Calculated properties

V deposited on diamond(110) was studied in r2SCAN with HSE06 band edges (remark: this method failed its lab check), where its electron barrier height equals 4.19 eV and its hole barrier height equals 1.11 eV.

orthorhombic BaTiO3(010) with an antifluorite Rh2P(110) overlayer was studied in r2SCAN+rVV10 (remark: this method failed a lab check: work of separation), where its work of separation W_sep equals 1.21 J/m².

Y3Si5 deposited on Si(110), with Hf segregated at the interface was studied in r2SCAN meta-GGA, where its energy per unit interface area equals 0.53 J/m².

Within HSE06 hybrid DFT, Na_i at the GaP/Si(001) heterointerface (2D concentration of 1.69×10¹⁴ atoms per cm²) is found to have an energy of segregation from the silicon interior to the interface of 0.01 eV, an interface segregation energy with respect to a bulk-like site in GaP of -0.24 eV and a transfer energy from bulk Si to bulk GaP of 0.25 eV.